Simulation summary

In experiments on ZrAl (Cmcm), the resistivity is 105 μΩ cm (293 K). With GGA-PBEsol, we obtain for ZrAl [P-3m1] (remark: doubtful) a resistivity from phonons at 300 K (in the basal plane) of 42.29 μΩ cm and an electron-phonon coupling constant λ of 0.934.
With r²SCAN, we obtain for InNi5Te [P4/mmm] a resistivity from phonons at 300 K (in the basal plane) of 24.18 μΩ cm, a resistivity from phonons at 300 K (along c) of 17.05 μΩ cm, an electron-phonon coupling constant λ of 0.221 and an electrons' mean free path at 300 K of 7.403 nm.
With r²SCAN, we obtain for Zr2Y [R-3m] a resistivity from phonons at 300 K (in the basal plane) of 116.9 μΩ cm, a resistivity from phonons at 300 K (along c) of 108.7 μΩ cm, an electron-phonon coupling constant λ of 1.201 and an electrons' mean free path at 300 K of 1.566 nm.
With r²SCAN, we obtain for AlMg3Ba2 [R-3m] a resistivity from phonons at 300 K (in the basal plane) of 71.32 μΩ cm, a resistivity from phonons at 300 K (along c) of 54.47 μΩ cm, an electron-phonon coupling constant λ of 0.617 and an electrons' mean free path at 300 K of 3.430 nm.
With GGA-PBEsol, we obtain for In3Sc [I4/mmm] a resistivity from phonons at 300 K (in the basal plane) of 15.79 μΩ cm, a resistivity from phonons at 300 K (along c) of 13.86 μΩ cm, an electron-phonon coupling constant λ of 0.401 and an electrons' mean free path at 300 K of 7.574 nm.
With r²SCAN, we obtain for InZrY [I4mm] a resistivity from phonons at 300 K (in the basal plane) of 36.81 μΩ cm, a resistivity from phonons at 300 K (along c) of 78.90 μΩ cm, an electron-phonon coupling constant λ of 0.469 and an electrons' mean free path at 300 K of 3.999 nm.
In experiments on AlTa (phase not stated), the resistivity is 27 μΩ cm. Calculations on AlTa [I41/amd] with GGA-PBEsol yield a resistivity from phonons at 300 K (in the basal plane) of 31.67 μΩ cm, a resistivity from phonons at 300 K (along c) of 15.23 μΩ cm, an electron-phonon coupling constant λ of 0.495 and an electrons' mean free path at 300 K of 4.994 nm.
Calculations on Sc2ZnSi2 [P4/mbm] with r²SCAN yield a resistivity from phonons at 300 K (in the basal plane) of 21.73 μΩ cm, a resistivity from phonons at 300 K (along c) of 29.18 μΩ cm, an electron-phonon coupling constant λ of 0.172 and an electrons' mean free path at 300 K of 14.34 nm.
Calculations on Ru2BaGeAs [I4mm] with r²SCAN yield a resistivity from phonons at 300 K (in the basal plane) of 32.13 μΩ cm, a resistivity from phonons at 300 K (along c) of 19.13 μΩ cm, an electron-phonon coupling constant λ of 0.278 and an electrons' mean free path at 300 K of 8.343 nm.
With r²SCAN, we obtain for LiIr2Zr [P4/mmm] a resistivity from phonons at 300 K (in the basal plane) of 17.34 μΩ cm, a resistivity from phonons at 300 K (along c) of 32.96 μΩ cm, an electron-phonon coupling constant λ of 0.595 and an electrons' mean free path at 300 K of 6.724 nm.
When MgAl (phase not stated) is measured, the resistivity is 38 μΩ cm. Calculations on MgAl [Pmmm] with GGA-PBEsol yield a resistivity from phonons at 300 K (in the basal plane) of 4.220 μΩ cm, a resistivity from phonons at 300 K (along c) of 4.824 μΩ cm, an electron-phonon coupling constant λ of 0.405 and an electrons' mean free path at 300 K of 16.97 nm.
With GGA-PBEsol, we obtain for MoTi5Si2 [P-4m2] (remark: doubtful) a resistivity from phonons at 300 K (in the basal plane) of 100.3 μΩ cm, a resistivity from phonons at 300 K (along c) of 138.0 μΩ cm, an electron-phonon coupling constant λ of 1.073 and an electrons' mean free path at 300 K of 1.070 nm.
Calculations on GaHf2N [R3m] (under 7.5 GPa) with GGA-PBEsol yield a resistivity from phonons at 300 K (in the basal plane) of 16.73 μΩ cm, a resistivity from phonons at 300 K (along c) of 30.93 μΩ cm, an electron-phonon coupling constant λ of 0.321 and an electrons' mean free path at 300 K of 8.242 nm.
With r²SCAN, we obtain for ZrAgGa2 [P4/mmm] a resistivity from phonons at 300 K (in the basal plane) of 19.31 μΩ cm, a resistivity from phonons at 300 K (along c) of 11.97 μΩ cm, an electron-phonon coupling constant λ of 0.323 and an electrons' mean free path at 300 K of 10.27 nm.
Calculations on TiZrB4 [P6/mmm] with r²SCAN yield a resistivity from phonons at 300 K (in the basal plane) of 5.285 μΩ cm, an electron-phonon coupling constant λ of 0.117 and an electrons' mean free path at 300 K of 42.01 nm.
With GGA-PBEsol, we obtain for InPd5P [P4/mmm] (fixed Ni5InP cell) a resistivity from phonons at 300 K (in the basal plane) of 7.832 μΩ cm, a resistivity from phonons at 300 K (along c) of 4.406 μΩ cm, an electron-phonon coupling constant λ of 0.088 and an electrons' mean free path at 300 K of 45.88 nm.
With GGA-PBEsol, we obtain for Al2InIr3 [P4/mmm] (fixed Ni3InAl2 cell) a resistivity from phonons at 300 K (in the basal plane) of 4.053 μΩ cm, a resistivity from phonons at 300 K (along c) of 5.754 μΩ cm, an electron-phonon coupling constant λ of 0.253 and an electrons' mean free path at 300 K of 76.50 nm.
With r²SCAN, we obtain for V5RuSi2 [P-4m2] (on the lattice of V5RuGe2) a resistivity from phonons at 300 K (in the basal plane) of 68.18 μΩ cm, a resistivity from phonons at 300 K (along c) of 47.50 μΩ cm, an electron-phonon coupling constant λ of 0.457 and an electrons' mean free path at 300 K of 3.032 nm.
With GGA-PBEsol, we obtain for Co2Si3 [P-3m1] a resistivity from phonons at 300 K (in the basal plane) of 22.17 μΩ cm, a resistivity from phonons at 300 K (along c) of 24.53 μΩ cm, an electron-phonon coupling constant λ of 0.181 and an electrons' mean free path at 300 K of 12.99 nm.
Calculations on Ca2Sb [P4/nmm] (fixed Y2Sb cell) with GGA-PBEsol (remark: doubtful) yield a resistivity from phonons at 300 K (in the basal plane) of 164.0 μΩ cm, a resistivity from phonons at 300 K (along c) of 301.5 μΩ cm, an electron-phonon coupling constant λ of 0.780 and an electrons' mean free path at 300 K of 1.601 nm.
Calculations on MoZrTi2N4 [P-6m2] with r²SCAN (remark: doubtful) yield a resistivity from phonons at 300 K (in the basal plane) of 124.8 μΩ cm, a resistivity from phonons at 300 K (along c) of 350.7 μΩ cm, an electron-phonon coupling constant λ of 0.958 and an electrons' mean free path at 300 K of 1.257 nm.
With GGA-PBEsol, we obtain for TiCu2Al [P4/mmm] a resistivity from phonons at 300 K (in the basal plane) of 40.55 μΩ cm, a resistivity from phonons at 300 K (along c) of 15.83 μΩ cm, an electron-phonon coupling constant λ of 0.452 and an electrons' mean free path at 300 K of 3.671 nm.
With r²SCAN, we obtain for InZnHf4N2 [P-6m2] a resistivity from phonons at 300 K (in the basal plane) of 43.15 μΩ cm, a resistivity from phonons at 300 K (along c) of 66.64 μΩ cm, an electron-phonon coupling constant λ of 0.454 and an electrons' mean free path at 300 K of 5.475 nm.
Calculations on Al2CuBa [R-3m] with r²SCAN yield a resistivity from phonons at 300 K (in the basal plane) of 23.52 μΩ cm, a resistivity from phonons at 300 K (along c) of 66.37 μΩ cm, an electron-phonon coupling constant λ of 0.669 and an electrons' mean free path at 300 K of 6.180 nm.